DFT results

compound; symmetry; case; theory; coherence fraction κ_C/(κ_P + κ_C) at 300 K from r2SCAN BTE calculations with one element's mass modified [%]; Γ_4ph/Γ_total of heat-carrying phonons at 300 K (r2SCAN, BTE, mass of one element changed) [%]; κ-weighted median phonon MFP at 300 K with mass substitution on one element (Boltzmann transport, r2SCAN meta-GGA) [nm]; lattice thermal conductivity along the a axis at 300 K from the Boltzmann transport equation in r2SCAN with the atomic mass of one element changed [W m-1 K-1]; r2SCAN lattice thermal conductivity κ_lat in the b direction at 300 K from the Boltzmann transport equation with one element's mass altered [W m-1 K-1]; r²SCAN Boltzmann transport lattice thermal conductivity κ_lat along c at 300 K with an artificial mass for one element [W m-1 K-1]
chalcopyrite ZnGeP2; I-42d; temperature: 300, mass of: Ge, mass: 28.1; Boltzmann equation in r2SCAN, with Ge's mass set to 28.1; 0.59; 6.3; 676.1; 28.36; 28.36; 29.73
delafossite CuAlO2; R-3m; temperature: 300, mass of: Cu, mass: 27.0; Boltzmann equation in r2SCAN, with Cu's mass set to 27; 0.31; 8.5; 60.6; 58.83; 58.83; 82.93